## amorphous InGaZnO4 of low density (5.53 g/cm³), In atom (bonded to 6 O at 2.11 to 2.34 Å), defect-free, quenched sample 5
LAK on r2SCAN geometries results
remark: such values missed their lab check, which had only other elements; a learned potential made the glass
quadrupole coupling C_Q of ¹¹⁵In: 172 MHz